DFT-r2SCAN predicts that SnTiLi8O8 (Amm2, No. 38) has a theoretical smallest direct gap of 4.103 eV.